Calculations on Nb3CP2 [P63/mmc] with r2SCAN+rVV10 yield a magnetic moment of 0.00 μB per atom.

Calculations on H4 Na2 Pt1 [No. 139] with r2SCAN+rVV10 yield a magnetic moment of 0.00 μB per atom.

With DFT-r2SCAN, we obtain for Au1 Na1 Rb1 [No. 62] a magnetic moment of 0.00 μB per atom.

Calculations on Nb1 S1 Se1 [No. 186] with DFT (LDA) yield a magnetic moment of 0.00 μB per atom.

Calculations on Bi1 Tl1 [No. 221] with r2SCAN+rVV10 yield a magnetic moment of 0.00 μB per atom.

With DFT-r2SCAN, we obtain for NH4In2Br3 [P2] a magnetic moment of 0.00 μB per atom.

Calculations on Al2 Si4 Y3 [No. 187] with DFT-r2SCAN yield a magnetic moment of 0.00 μB per atom.

Calculations on Al1 O3 Sc1 [No. 161] with DFT-r2SCAN yield a magnetic moment of 0.00 μB per atom.

Calculations on Ga1 Pa1 Ru2 [No. 225] with DFT-r2SCAN yield a magnetic moment of 0.00 μB per atom.

Calculations on K2PdCl4 [P4/mmm] with DFT-HSE06 yield a magnetic moment of 0.00 μB per atom.

With DFT-PBEsol, we obtain for Zn1 Zr2 [No. 139] a magnetic moment of 0.00 μB per atom.

With DFT-r2SCAN, we obtain for H3 Li2 Pd1 [No. 139] a magnetic moment of 0.00 μB per atom.

Calculations on Rb2CdSnTe4 [I-42m] with r2SCAN+rVV10 yield a magnetic moment of 0.00 μB per atom.

Calculations on Ba1 H2 I2 S1 [No. 62] with DFT-r2SCAN yield a magnetic moment of 0.00 μB per atom.

Calculations on ordered SrHf0.5Ti0.5O3 [No. 14] with DFT-r2SCAN yield a magnetic moment of 0.00 μB per atom.

With r2SCAN+rVV10, we obtain for Hg1 K6 Se4 [No. 186] a magnetic moment of 0.00 μB per atom.